compound  symmetry  case  theory  remark  result
orthorhombic Pb₆Se₅Te  Pmmm  neutral antisite Te on the Se sublattice (site 3 of 3), 24-atom supercell, elemental reference states  MACE-MPA-0 (machine-learned potential)  -  defect formation enthalpy ΔH_f 0.30 eV
tetragonal RuFe₂Al₃  P4/mmm  -  hybrid DFT (HSE06)  doubtful: it includes the strain energy of another functional's geometry  ΔH_f -0.30 eV atom⁻¹
Cs2SiH6  Fm-3m  -  hybrid DFT (HSE06)  -  calculated width of the largest electronic gap close to E_F 3.407 eV; calculated highest occupied to lowest unoccupied eigenvalue gap 3.407 eV
trigonal SnGeSSe₃  P3m1  Ge-site Sb (next to 6 Se), 1 out of 6  HSE06+D3(BJ)  doubtful  cell spin magnetic moment 0.500 μB; maximum site-projected spin moment 0.059 μB
MoWO6  P4mm  V substituting for W, 1 in 4  hybrid DFT (HSE06)  doubtful: the moment doesn't fit the electron count, so bands are partly filled on this k-mesh  calculated width of the largest electronic gap close to E_F 0.740 eV; calculated highest occupied to lowest unoccupied eigenvalue gap 0.000 eV; cell spin magnetic moment 0.500 μB; maximum site-projected spin moment 0.128 μB
cubic V₆RhPt  Pm3̄  Rh-site Ir, 1 out of 4  hybrid DFT (HSE06)  -  electronic density of states near the Fermi level (within about 0.4 eV) 0.713 states/eV per atom
monoclinic Mg₃Hf₂TiN₆  C2/m  (100) surface plane, slab thickness = 19.8 Å  hybrid DFT (HSE06)  -  EA 2.48 eV
tetragonal Sn₅Ge₇  P4̄m2  Ge-site In (site 4 of 4), 1 out of 14  hybrid DFT (HSE06)  -  electronic density of states near the Fermi level (within about 0.4 eV) 0.117 states/eV per atom